Relaxed structures from a DFT study of O on P's site at the coherent twin boundary on (111) in GaP (F-43m); a rotation twin

They can include metastable forms, forms that only their symmetry keeps from distorting, and reference structures, such as a clean host or a free molecule. Many lattices were held, and may come from another functional. Learned potentials proposed many of the starting structures, and made any amorphous part.

A periodic cell with the fault and a point defect at one site (144 Ga, 1 O and 143 P atoms, charge +1), relaxed in r2SCAN:
288
Lattice="11.5961 -6.695 0 0 13.3901 0 0 0 37.8991" pbc="T T T"
P 5.797 -3.347 2.349
P 9.662 -3.346 2.349
P -0.001 0.001 2.349
P 3.864 0.001 2.349
P 7.73 0.001 2.349
P 11.595 0.001 2.349
P 1.932 3.349 2.349
P 5.797 3.349 2.349
P 9.663 3.349 2.349
P 3.864 6.696 2.349
P 7.73 6.696 2.349
P 1.932 10.043 2.349
Ga 7.73 -4.462 3.135
Ga 1.932 -1.115 3.134
Ga 5.797 -1.115 3.134
Ga 9.662 -1.114 3.134
Ga -0.001 2.233 3.134
Ga 3.865 2.233 3.134
Ga 7.73 2.233 3.134
Ga 1.931 5.581 3.134
Ga 5.798 5.581 3.134
Ga 9.663 5.581 3.134
Ga -0.001 8.928 3.135
Ga 3.865 8.928 3.134
P 7.73 -4.462 5.507
P 11.595 -4.462 5.505
P 1.932 -1.116 5.505
P 5.797 -1.116 5.505
P 9.662 -1.114 5.506
P 3.865 2.233 5.505
P 7.731 2.233 5.505
P 1.931 5.581 5.505
P 5.798 5.581 5.505
P 9.663 5.581 5.506
P -0.001 8.928 5.507
P 3.865 8.927 5.506
Ga 9.663 -5.578 6.29
Ga 3.865 -2.232 6.289
Ga 7.73 -2.23 6.29
Ga 11.594 -2.23 6.289
Ga 1.931 1.117 6.286
Ga 5.798 1.117 6.286
Ga 9.663 1.117 6.29
Ga 3.865 4.465 6.286
Ga 7.731 4.465 6.289
Ga 1.932 7.812 6.29
Ga 5.797 7.812 6.29
Ga 0 11.16 6.29
P 9.663 -5.578 8.662
P 7.73 -2.232 8.662
P 11.593 -2.23 8.661
P 1.931 1.116 8.659
P 5.799 1.116 8.658
P 9.663 1.117 8.662
P 3.865 4.465 8.658
P 7.733 4.465 8.661
P 1.931 7.811 8.662
P 5.798 7.811 8.662
P 0 11.158 8.662
P 3.865 11.156 8.661
Ga -0.001 0 9.448
Ga 3.865 -0.001 9.439
Ga 7.731 0 9.447
Ga 1.931 3.349 9.439
Ga 5.799 3.349 9.439
Ga 3.865 6.696 9.447
Ga 5.798 -3.348 9.452
Ga 9.662 -3.347 9.452
Ga 9.664 3.348 9.451
Ga -0.001 6.697 9.452
Ga 7.731 6.697 9.451
Ga 1.932 10.042 9.452
P 9.66 -3.346 11.838
P 3.866 -0.007 11.828
P 7.737 -0.004 11.837
P 11.593 0.002 11.838
P 9.668 3.349 11.838
P 1.927 3.35 11.828
P 5.804 3.35 11.827
P 3.866 6.701 11.837
P 7.735 6.697 11.838
P 11.591 6.691 11.838
P 1.933 10.038 11.838
P 5.799 10.038 11.838
Ga 9.664 -5.574 12.631
Ga 7.726 -2.235 12.631
Ga 11.59 -2.228 12.62
Ga 1.932 1.114 12.586
Ga 5.8 1.115 12.586
Ga 9.663 1.121 12.631
Ga 3.866 4.464 12.586
Ga 7.738 4.467 12.619
Ga 1.928 7.807 12.631
Ga 5.803 7.807 12.631
Ga 3.866 11.15 12.62
Ga 0.005 11.155 12.631
P 9.668 -5.576 15.003
P 7.727 -2.232 15.003
P 11.59 -2.229 14.989
P 1.904 1.097 14.986
P 5.829 1.098 14.986
P 9.661 1.119 15.003
P 3.867 4.497 14.986
P 7.739 4.466 14.988
P 1.932 7.805 15.003
P 5.801 7.805 15.002
P 3.867 11.149 14.989
P 0.006 11.158 15.003
Ga 3.866 2.231 15.429
Ga 7.732 -4.465 15.796
Ga 11.587 -4.445 15.795
Ga 5.788 -1.135 15.795
Ga 9.659 -1.114 15.788
Ga 7.742 2.25 15.795
Ga 1.912 5.577 15.795
Ga 5.821 5.577 15.795
Ga 9.67 5.581 15.788
Ga 0.001 8.925 15.796
Ga 3.867 8.919 15.788
Ga 1.945 12.255 15.795
P 7.732 -4.465 18.159
P 9.679 -1.125 18.151
P 1.978 -1.023 18.154
P 5.756 -1.023 18.154
P 0.106 2.221 18.154
P 7.628 2.221 18.154
P 1.994 5.493 18.154
P 5.74 5.492 18.154
P 9.652 5.57 18.151
P 0.001 8.925 18.16
P 3.867 8.941 18.151
O 3.867 2.23 18.514
Ga 9.715 -3.362 18.943
Ga 5.786 -3.3 18.943
Ga 7.742 -0.007 18.941
Ga 9.614 3.333 18.943
Ga 0.037 6.657 18.943
Ga 3.867 6.704 18.941
Ga 7.696 6.656 18.943
Ga 11.589 6.688 18.941
Ga 1.948 10.09 18.943
Ga 3.867 0.242 18.952
Ga 2.146 3.224 18.952
Ga 5.587 3.223 18.952
P 9.673 -3.356 21.3
P 5.801 -3.339 21.3
P 0.002 -0.001 21.304
P 3.867 0.037 21.304
P 7.732 -0.001 21.304
P 1.968 3.326 21.304
P 5.766 3.326 21.303
P 9.657 3.339 21.3
P 0.012 6.69 21.3
P 3.867 6.692 21.304
P 7.722 6.69 21.3
P 1.932 10.051 21.3
Ga 3.867 -2.22 22.074
Ga 7.739 -2.232 22.094
Ga 1.929 1.111 22.125
Ga 5.805 1.111 22.125
Ga 9.667 1.107 22.094
Ga 0.013 4.455 22.074
Ga 3.867 4.468 22.125
Ga 7.72 4.455 22.074
Ga 11.591 4.463 22.094
Ga 1.939 7.814 22.094
Ga 5.795 7.814 22.094
Ga 9.663 7.802 22.094
P 3.866 -2.222 24.442
P 0.011 4.456 24.442
P 7.722 4.456 24.441
P 7.736 -2.235 24.455
P 1.931 1.113 24.476
P 5.802 1.113 24.476
P 9.668 1.112 24.455
P 3.867 4.465 24.476
P 11.593 4.46 24.455
P 1.934 7.814 24.455
P 5.798 7.813 24.455
P 9.661 7.807 24.455
Ga 7.732 -4.465 25.249
Ga 9.672 -1.122 25.241
Ga 9.657 5.574 25.241
Ga 0.001 8.925 25.249
Ga 3.866 8.934 25.242
Ga 11.592 -4.465 25.252
Ga 5.801 -1.122 25.252
Ga 3.866 2.23 25.26
Ga 7.737 2.231 25.252
Ga 1.931 5.582 25.252
Ga 5.802 5.582 25.252
Ga 1.931 12.268 25.252
P 7.731 -4.464 27.61
P 11.594 -4.463 27.612
P 5.799 -1.119 27.612
P 9.667 -1.119 27.604
P 3.866 2.231 27.617
P 7.733 2.232 27.611
P 1.931 5.58 27.611
P 5.8 5.58 27.612
P 9.66 5.576 27.604
P 0 8.926 27.61
P 3.866 8.93 27.605
P 1.933 12.271 27.612
Ga 9.662 -3.348 28.408
Ga 3.865 -0.003 28.408
Ga 7.733 -0.002 28.403
Ga 1.931 3.347 28.408
Ga 5.8 3.348 28.408
Ga 9.665 3.347 28.408
Ga -0.001 6.695 28.408
Ga 3.866 6.697 28.403
Ga 7.732 6.695 28.408
Ga 11.594 6.693 28.403
Ga 1.933 10.04 28.408
Ga 5.798 10.04 28.408
P 5.797 -3.348 30.783
P 9.662 -3.347 30.783
P -0.001 0 30.779
P 3.865 -0.001 30.783
P 7.731 0 30.779
P 11.595 0 30.782
P 1.931 3.348 30.783
P 5.798 3.348 30.783
P 9.664 3.348 30.783
P 3.865 6.696 30.779
P 7.731 6.695 30.783
P 1.932 10.042 30.783
Ga 7.73 -4.463 31.575
Ga 1.931 -1.116 31.573
Ga 5.799 -1.116 31.573
Ga 9.663 -1.115 31.574
Ga -0.001 2.231 31.573
Ga 3.865 2.232 31.573
Ga 7.731 2.231 31.573
Ga 1.932 5.58 31.573
Ga 5.798 5.58 31.573
Ga 9.664 5.58 31.574
Ga 0 8.927 31.575
Ga 3.865 8.926 31.574
P 7.73 -4.463 33.938
P 11.595 -4.463 33.937
P 1.931 -1.115 33.937
P 5.797 -1.115 33.937
P 9.662 -1.115 33.938
P 3.864 2.232 33.937
P 7.73 2.232 33.937
P 1.932 5.58 33.937
P 5.797 5.58 33.937
P 9.662 5.58 33.938
P -0.001 8.927 33.938
P 3.864 8.927 33.938
Ga 9.663 -5.579 34.726
Ga 3.864 -2.231 34.725
Ga 7.73 -2.231 34.726
Ga 1.932 1.117 34.725
Ga 5.797 1.117 34.725
Ga 9.662 1.116 34.726
Ga -0.001 4.464 34.725
Ga 3.864 4.464 34.725
Ga 7.729 4.464 34.725
Ga 1.932 7.811 34.726
Ga 5.797 7.812 34.726
Ga -0.001 11.159 34.726
P 9.663 -5.578 37.093
P 3.864 -2.231 37.092
P 7.729 -2.231 37.093
P 1.932 1.117 37.092
P 5.797 1.117 37.092
P 9.662 1.117 37.093
P -0.001 4.465 37.092
P 3.864 4.464 37.092
P 7.73 4.464 37.092
P 1.932 7.812 37.093
P 5.797 7.812 37.093
P -0.001 11.16 37.093
Ga 5.797 -3.346 37.879
Ga 9.663 -3.346 37.879
Ga -0.001 0.001 37.879
Ga 3.864 0.001 37.879
Ga 7.73 0.001 37.879
Ga 1.932 3.349 37.879
Ga 5.797 3.349 37.879
Ga 9.663 3.349 37.879
Ga -0.001 6.696 37.879
Ga 3.864 6.696 37.879
Ga 7.73 6.696 37.879
Ga 1.932 10.044 37.879

A periodic cell with the fault and a point defect at one site (144 Ga, 1 O and 143 P atoms, charge +1), relaxed in r2SCAN:
288
Lattice="11.5961 -6.695 0 0 13.3901 0 0 0 37.8991" pbc="T T T"
P 5.801 -3.349 2.359
P 9.665 -3.349 2.359
P 0.002 -0.002 2.358
P 3.868 -0.001 2.357
P 7.734 -0.002 2.358
P 1.935 3.346 2.357
P 5.8 3.346 2.357
P 9.667 3.346 2.359
P 0.002 6.695 2.359
P 3.868 6.694 2.358
P 7.733 6.694 2.359
P 1.935 10.041 2.359
Ga 7.734 -4.466 3.15
Ga 1.935 -1.117 3.145
Ga 5.801 -1.117 3.145
Ga 9.667 -1.118 3.146
Ga 0.003 2.23 3.145
Ga 3.868 2.23 3.144
Ga 7.733 2.23 3.145
Ga 1.936 5.578 3.145
Ga 5.801 5.578 3.145
Ga 9.666 5.577 3.146
Ga 0.004 8.926 3.15
Ga 3.869 8.926 3.146
P 1.94 -1.12 5.516
P 5.805 -1.12 5.516
P 9.672 -1.121 5.517
P 0.007 2.226 5.516
P 3.873 2.227 5.516
P 7.738 2.227 5.516
P 1.94 5.575 5.516
P 5.805 5.574 5.517
P 9.67 5.573 5.518
P 0.009 8.923 5.523
P 3.873 8.923 5.518
P 7.738 8.92 5.523
Ga 9.674 -5.586 6.306
Ga 3.873 -2.235 6.302
Ga 7.738 -2.236 6.303
Ga 1.94 1.112 6.301
Ga 5.806 1.111 6.302
Ga 9.67 1.111 6.302
Ga 0.01 4.458 6.302
Ga 3.873 4.458 6.301
Ga 7.737 4.458 6.302
Ga 1.944 7.805 6.306
Ga 5.803 7.804 6.307
Ga 0.008 11.157 6.307
P 9.682 -5.59 8.679
P 3.876 -2.237 8.674
P 7.741 -2.237 8.674
P 1.947 1.11 8.674
P 5.808 1.109 8.675
P 9.673 1.108 8.674
P 0.015 4.454 8.674
P 3.877 4.453 8.674
P 7.74 4.455 8.674
P 1.951 7.799 8.679
P 5.805 7.799 8.68
P 0.013 11.157 8.68
Ga 9.676 -3.355 9.456
Ga 0.024 -0.001 9.482
Ga 3.877 -0.005 9.466
Ga 7.739 -0.005 9.468
Ga 1.949 3.338 9.468
Ga 5.807 3.339 9.466
Ga 9.676 3.342 9.46
Ga 0.012 6.688 9.456
Ga 3.878 6.674 9.482
Ga 7.745 6.688 9.461
Ga 1.945 10.033 9.461
Ga 5.809 10.034 9.46
P 9.678 -3.358 11.839
P 9.681 3.342 11.843
P 0.016 6.686 11.839
P 7.751 6.686 11.845
P 1.95 10.029 11.845
P 5.81 10.029 11.844
P 0.042 0.004 11.878
P 3.881 -0.009 11.855
P 7.738 -0.005 11.857
P 1.95 3.336 11.859
P 5.813 3.337 11.855
P 3.882 6.656 11.878
Ga 9.684 -5.588 12.628
Ga 7.745 -2.244 12.621
Ga 5.801 1.113 12.645
Ga 9.681 1.108 12.621
Ga 0.012 4.456 12.62
Ga 7.749 4.456 12.63
Ga 1.949 7.796 12.628
Ga 5.814 7.796 12.629
Ga 3.88 11.145 12.631
Ga 0.02 11.15 12.628
Ga 1.982 1.125 12.683
Ga 3.881 4.415 12.683
P 9.685 -5.59 14.999
P 7.753 -2.252 14.99
P 3.878 -2.238 14.999
P 5.822 1.101 15.03
P 9.691 1.105 14.989
P 0.009 4.458 14.99
P 7.742 4.454 14.999
P 1.952 7.797 14.999
P 5.814 7.8 14.997
P 0.016 11.149 14.997
P 2.003 1.133 15.092
P 3.885 4.393 15.092
Ga 5.827 -1.139 15.769
Ga 9.673 -1.122 15.776
Ga 0.02 2.231 15.762
Ga 7.765 2.217 15.769
Ga 1.942 5.56 15.762
Ga 5.808 5.574 15.783
Ga 9.677 5.567 15.776
Ga 0.02 8.918 15.78
Ga 3.882 8.92 15.777
Ga 7.747 8.912 15.78
Ga 1.941 12.266 15.782
Ga 3.958 2.177 16.011
O 4.183 2.047 18.023
P 11.563 -4.486 18.136
P 5.807 -1.089 18.13
P 9.671 -1.121 18.146
P 1.985 -1.024 18.142
P 7.711 2.21 18.129
P 5.744 5.487 18.142
P 1.935 5.618 18.136
P 9.657 5.581 18.145
P 3.86 8.93 18.145
P 7.697 8.902 18.147
P 0.003 8.967 18.147
Ga 3.943 0.2 18.819
Ga 5.663 3.179 18.819
Ga 5.777 -3.329 18.94
Ga 7.744 -0.008 18.936
Ga 9.636 3.355 18.94
Ga 7.694 6.646 18.94
Ga 1.955 10.097 18.94
Ga 9.615 -3.349 18.951
Ga 11.572 0.041 18.951
Ga 3.882 6.703 18.955
Ga 0.001 13.371 18.954
Ga 1.618 3.528 19.065
P 3.859 0.076 21.212
P 5.729 3.314 21.212
P 5.781 -3.329 21.297
P 9.639 -3.345 21.308
P 7.716 0.008 21.3
P 11.581 0.02 21.308
P 1.921 3.353 21.341
P 9.638 3.352 21.297
P 3.851 6.712 21.308
P 7.702 6.696 21.296
P 11.574 6.698 21.308
P 1.917 10.066 21.296
Ga 3.85 -2.183 22.041
Ga 7.68 4.451 22.041
Ga 7.709 -2.217 22.102
Ga 11.549 -2.205 22.11
Ga 1.915 1.099 22.091
Ga 5.782 1.124 22.098
Ga 9.64 1.126 22.102
Ga 3.871 4.486 22.091
Ga 11.571 4.466 22.099
Ga 1.92 7.833 22.098
Ga 5.782 7.83 22.099
Ga 9.637 7.809 22.097
P 3.848 -2.198 24.417
P 1.92 1.125 24.449
P 3.851 4.47 24.45
P 7.693 4.461 24.417
P 7.713 -2.222 24.46
P 11.579 -2.222 24.463
P 5.781 1.125 24.454
P 9.646 1.126 24.46
P 11.575 4.471 24.456
P 1.918 7.828 24.455
P 5.781 7.825 24.456
P 9.641 7.816 24.455
Ga 11.578 -4.461 25.245
Ga 5.778 -1.105 25.247
Ga 3.851 2.24 25.249
Ga 7.712 2.243 25.247
Ga 1.921 5.594 25.245
Ga 5.782 5.589 25.244
Ga 9.63 5.578 25.231
Ga 3.85 8.956 25.231
Ga 1.915 12.283 25.244
Ga 7.714 -4.453 25.253
Ga 9.642 -1.104 25.254
Ga 11.579 2.241 25.253
P 7.715 -4.454 27.612
P 11.581 -4.455 27.605
P 1.917 -1.106 27.605
P 5.78 -1.106 27.608
P 9.648 -1.106 27.613
P 3.85 2.242 27.609
P 7.713 2.243 27.608
P 11.581 2.242 27.612
P 1.918 5.589 27.606
P 5.782 5.589 27.605
P 9.64 5.584 27.596
P 3.851 8.946 27.597
Ga 5.783 -3.337 28.408
Ga 9.649 -3.34 28.408
Ga 3.849 0.009 28.408
Ga 7.714 0.01 28.406
Ga 11.582 0.01 28.408
Ga 1.918 3.357 28.406
Ga 5.782 3.358 28.408
Ga 9.647 3.356 28.407
Ga 3.851 6.71 28.399
Ga 7.715 6.703 28.407
Ga 11.576 6.7 28.399
Ga 1.918 10.053 28.406
P 5.785 -3.339 30.782
P 9.651 -3.34 30.783
P 3.852 0.008 30.782
P 7.718 0.008 30.782
P 11.584 0.008 30.783
P 1.92 3.356 30.781
P 5.785 3.356 30.783
P 9.651 3.356 30.782
P 3.853 6.706 30.776
P 7.718 6.702 30.782
P 11.582 6.702 30.776
P 1.921 10.051 30.781
Ga 7.719 -4.456 31.576
Ga 11.584 -4.457 31.575
Ga 1.919 -1.108 31.575
Ga 5.786 -1.108 31.577
Ga 9.651 -1.108 31.576
Ga 3.853 2.24 31.576
Ga 7.718 2.24 31.577
Ga 11.584 2.24 31.576
Ga 1.922 5.588 31.575
Ga 5.785 5.588 31.575
Ga 9.651 5.587 31.576
Ga 3.854 8.935 31.576
P 7.722 -4.458 33.94
P 11.588 -4.459 33.939
P 1.924 -1.11 33.94
P 5.79 -1.11 33.941
P 9.655 -1.11 33.94
P 3.857 2.237 33.94
P 7.722 2.237 33.941
P 11.588 2.237 33.94
P 1.925 5.585 33.939
P 5.789 5.585 33.939
P 9.655 5.585 33.94
P 3.857 8.932 33.94
Ga 9.656 -5.574 34.731
Ga 3.857 -2.226 34.731
Ga 7.723 -2.227 34.731
Ga 11.589 -2.226 34.73
Ga 1.925 1.121 34.731
Ga 5.79 1.121 34.731
Ga 9.656 1.121 34.731
Ga 3.858 4.469 34.731
Ga 7.723 4.469 34.731
Ga 11.588 4.469 34.731
Ga 1.925 7.816 34.731
Ga 5.79 7.816 34.731
P 9.66 -5.577 37.098
P 3.862 -2.23 37.099
P 7.727 -2.23 37.098
P 11.593 -2.229 37.098
P 1.929 1.118 37.098
P 5.795 1.118 37.098
P 9.66 1.118 37.098
P 3.862 4.466 37.098
P 7.728 4.466 37.098
P 11.593 4.465 37.098
P 1.929 7.813 37.098
P 5.795 7.813 37.099
Ga 11.593 -6.693 37.887
Ga 5.796 -3.346 37.889
Ga 9.661 -3.346 37.888
Ga 3.863 0.002 37.887
Ga 7.728 0.002 37.887
Ga 11.593 0.002 37.888
Ga 1.93 3.35 37.887
Ga 5.795 3.35 37.887
Ga 9.661 3.349 37.888
Ga 3.863 6.697 37.887
Ga 7.728 6.697 37.888
Ga 1.93 10.044 37.888

A periodic cell with the fault and a point defect at one site (144 Ga, 1 O and 143 P atoms, charge +1), relaxed in r2SCAN:
288
Lattice="11.5961 -6.695 0 0 13.3901 0 0 0 37.8991" pbc="T T T"
P 5.798 -3.347 2.36
P 9.662 -3.347 2.359
P -0.001 0.001 2.358
P 3.865 0.001 2.358
P 7.73 0.001 2.358
P 1.932 3.349 2.358
P 5.798 3.349 2.358
P 9.664 3.348 2.359
P -0.001 6.697 2.36
P 3.865 6.697 2.358
P 7.73 6.697 2.36
P 1.932 10.043 2.36
Ga 1.932 -1.115 3.146
Ga 5.798 -1.115 3.146
Ga 9.663 -1.115 3.147
Ga -0.001 2.233 3.146
Ga 3.865 2.233 3.145
Ga 7.73 2.233 3.146
Ga 1.932 5.58 3.146
Ga 5.797 5.58 3.146
Ga 9.663 5.58 3.147
Ga 3.865 8.928 3.147
Ga 7.73 -4.462 3.151
Ga -0.001 8.928 3.151
P 7.73 -4.463 5.525
P 1.932 -1.115 5.517
P 5.797 -1.115 5.517
P 9.663 -1.116 5.519
P -0.001 2.232 5.517
P 3.864 2.232 5.517
P 7.73 2.232 5.517
P 1.932 5.58 5.517
P 5.797 5.58 5.517
P 9.662 5.579 5.519
P -0.001 8.927 5.525
P 3.865 8.928 5.519
Ga 9.665 -5.58 6.307
Ga 3.865 -2.23 6.304
Ga 7.73 -2.229 6.307
Ga 1.932 1.116 6.302
Ga 5.797 1.116 6.302
Ga 9.66 1.115 6.307
Ga 0.001 4.463 6.304
Ga 3.865 4.464 6.302
Ga 7.729 4.463 6.304
Ga 1.934 7.81 6.307
Ga 5.795 7.81 6.307
Ga -0.001 11.161 6.307
P 9.668 -5.582 8.68
P 3.864 -2.23 8.676
P 7.728 -2.227 8.681
P 1.933 1.116 8.675
P 5.795 1.116 8.676
P 9.657 1.113 8.681
P 0.001 4.462 8.676
P 3.865 4.46 8.676
P 7.728 4.461 8.676
P 1.936 7.806 8.681
P 5.793 7.806 8.681
P 0 11.163 8.68
Ga 9.662 -3.347 9.462
Ga 0.008 0.004 9.48
Ga 3.864 0.002 9.466
Ga 7.721 0.005 9.48
Ga 11.594 -0.001 9.462
Ga 1.935 3.345 9.466
Ga 5.794 3.345 9.467
Ga 9.663 3.348 9.462
Ga 3.865 6.684 9.481
Ga 7.731 6.694 9.462
Ga 1.932 10.04 9.462
Ga 5.797 10.04 9.462
P 9.659 -3.346 11.846
P 11.591 -0.002 11.846
P 9.664 3.349 11.846
P 7.733 6.693 11.846
P 1.933 10.037 11.846
P 5.795 10.036 11.846
P 0.018 0.009 11.876
P 3.864 -0.003 11.857
P 7.709 0.009 11.876
P 1.931 3.345 11.857
P 5.797 3.345 11.857
P 3.864 6.67 11.876
Ga 9.664 -5.578 12.632
Ga 7.724 -2.234 12.632
Ga 11.59 -2.231 12.631
Ga 9.659 1.117 12.632
Ga 7.733 4.463 12.631
Ga 1.929 7.805 12.632
Ga 5.798 7.804 12.632
Ga 0.003 11.157 12.632
Ga 3.864 11.151 12.631
Ga 1.959 1.13 12.667
Ga 5.768 1.13 12.667
Ga 3.863 4.428 12.668
P 7.729 -2.236 15.001
P 11.595 -2.235 14.999
P 9.663 1.113 15.001
P 7.729 4.46 14.999
P 11.594 4.459 15.001
P 1.93 7.808 15.001
P 5.797 7.808 15.001
P 9.66 7.808 15.001
P 3.864 11.156 14.999
P 1.959 1.129 15.073
P 5.767 1.129 15.073
P 3.863 4.427 15.073
Ga 11.588 -4.466 15.78
Ga 5.799 -1.124 15.781
Ga 9.662 -1.119 15.78
Ga 7.734 2.229 15.78
Ga 11.594 2.228 15.789
Ga 1.927 5.581 15.781
Ga 5.799 5.58 15.78
Ga 9.661 5.576 15.78
Ga 3.864 8.924 15.78
Ga 7.728 8.923 15.789
Ga 1.928 12.266 15.78
Ga 3.863 2.228 15.98
P 1.954 -1.051 18.141
P 5.774 -1.051 18.142
P 9.672 -1.125 18.146
P 0.07 2.214 18.141
P 7.658 2.214 18.141
P 1.979 5.521 18.142
P 5.748 5.521 18.141
P 9.652 5.57 18.147
P 3.864 8.935 18.146
O 3.862 2.227 18.151
P 11.594 2.228 18.154
P 7.729 8.923 18.154
Ga 9.697 -3.357 18.943
Ga 5.783 -3.319 18.943
Ga 7.739 -0.01 18.942
Ga 3.864 0.171 18.877
Ga 2.083 3.256 18.877
Ga 5.646 3.257 18.878
Ga 9.626 3.339 18.943
Ga 0.02 6.664 18.943
Ga 3.863 6.704 18.942
Ga 7.706 6.663 18.943
Ga 11.584 6.686 18.942
Ga 1.943 10.072 18.943
P 3.864 0.056 21.247
P 1.982 3.315 21.247
P 5.745 3.315 21.248
P 9.669 -3.359 21.298
P 5.8 -3.341 21.298
P 7.731 -0.005 21.302
P 9.654 3.336 21.298
P 0.009 6.689 21.298
P 3.863 6.694 21.302
P 7.718 6.689 21.298
P 11.592 6.69 21.302
P 1.927 10.05 21.298
Ga 3.863 -2.211 22.05
Ga 0.019 4.448 22.049
Ga 7.737 -2.234 22.095
Ga 1.927 1.11 22.1
Ga 5.801 1.11 22.1
Ga 9.665 1.105 22.095
Ga 7.708 4.448 22.05
Ga 3.864 4.465 22.1
Ga 11.586 4.461 22.094
Ga 1.935 7.814 22.095
Ga 5.791 7.814 22.095
Ga 9.658 7.8 22.094
P 3.864 -2.213 24.422
P 0.016 4.451 24.422
P 7.711 4.451 24.423
P 7.734 -2.236 24.453
P 1.932 1.114 24.455
P 5.796 1.114 24.455
P 9.665 1.11 24.453
P 3.864 4.46 24.455
P 11.59 4.459 24.453
P 1.932 7.813 24.453
P 5.795 7.813 24.453
P 9.658 7.805 24.453
Ga 11.593 -4.467 25.243
Ga 5.798 -1.119 25.243
Ga 9.675 -1.126 25.232
Ga 7.73 2.228 25.243
Ga 11.594 2.229 25.249
Ga 1.931 5.579 25.243
Ga 5.796 5.579 25.243
Ga 9.649 5.569 25.232
Ga 3.864 8.94 25.232
Ga 7.729 8.924 25.249
Ga 1.929 12.271 25.243
Ga 3.864 2.229 25.25
P 11.595 -4.464 27.604
P 5.797 -1.117 27.604
P 9.669 -1.121 27.597
P 3.864 2.231 27.609
P 7.73 2.231 27.604
P 1.931 5.578 27.604
P 5.797 5.578 27.604
P 9.656 5.574 27.597
P -0.001 8.926 27.609
P 3.864 8.933 27.597
P 7.73 8.926 27.609
P 1.932 12.273 27.604
Ga 5.797 -3.348 28.405
Ga 9.663 -3.349 28.405
Ga 3.864 -0.002 28.405
Ga 7.733 -0.003 28.397
Ga 1.931 3.347 28.405
Ga 5.797 3.347 28.406
Ga 9.662 3.346 28.405
Ga -0.001 6.694 28.405
Ga 3.864 6.698 28.397
Ga 7.729 6.694 28.405
Ga 11.591 6.692 28.397
Ga 1.932 10.042 28.405
P 5.797 -3.347 30.78
P 9.663 -3.347 30.78
P 3.865 0 30.78
P 7.732 -0.001 30.775
P 1.932 3.348 30.78
P 5.798 3.348 30.781
P 9.663 3.348 30.78
P -0.001 6.695 30.78
P 3.865 6.697 30.775
P 7.73 6.695 30.78
P 11.594 6.694 30.775
P 1.932 10.043 30.78
Ga 7.73 -4.463 31.574
Ga 1.931 -1.115 31.573
Ga 5.799 -1.115 31.573
Ga 9.663 -1.115 31.574
Ga -0.001 2.231 31.573
Ga 3.865 2.232 31.574
Ga 7.731 2.231 31.573
Ga 1.933 5.581 31.573
Ga 5.797 5.58 31.573
Ga 9.663 5.58 31.575
Ga 0 8.927 31.574
Ga 3.865 8.927 31.574
P 7.73 -4.462 33.939
P 1.932 -1.115 33.938
P 5.798 -1.115 33.938
P 9.663 -1.115 33.939
P -0.001 2.232 33.938
P 3.865 2.233 33.939
P 7.73 2.232 33.938
P 1.933 5.581 33.938
P 5.797 5.581 33.938
P 9.663 5.58 33.939
P -0.001 8.928 33.939
P 3.865 8.927 33.939
Ga 9.663 -5.578 34.73
Ga 3.865 -2.231 34.729
Ga 7.73 -2.231 34.73
Ga 1.932 1.117 34.73
Ga 5.798 1.117 34.73
Ga 9.663 1.117 34.73
Ga 0 4.465 34.729
Ga 3.865 4.465 34.73
Ga 7.73 4.464 34.729
Ga 1.932 7.812 34.73
Ga 5.798 7.812 34.73
Ga 0 11.16 34.73
P 9.663 -5.578 37.098
P 3.865 -2.231 37.098
P 7.73 -2.23 37.098
P 1.932 1.117 37.098
P 5.798 1.117 37.098
P 9.663 1.117 37.098
P -0.001 4.465 37.098
P 3.865 4.465 37.098
P 7.73 4.465 37.098
P 1.932 7.812 37.098
P 5.798 7.812 37.098
P 0 11.16 37.098
Ga 5.798 -3.346 37.888
Ga 9.663 -3.346 37.888
Ga 0 0.002 37.887
Ga 3.865 0.001 37.887
Ga 7.73 0.002 37.887
Ga 1.932 3.349 37.887
Ga 5.798 3.349 37.887
Ga 9.663 3.349 37.888
Ga 0 6.697 37.888
Ga 3.865 6.697 37.887
Ga 7.731 6.697 37.888
Ga 1.932 10.044 37.888
